DFT results

At the PBE level, rock-salt SrTe (ε_[111] = +1%, uniaxial) shows a cell volume per atom of 38.1 A^3/atom. At the PET-OMAD-S (machine-learned potential) level, hexagonal TiHfSi (titanium hafnium silicide) (P6₃/mmc, No. 194) (+2.4% biaxial strain parallel to (0001)) shows a cell volume per atom of 16.9 A^3/atom.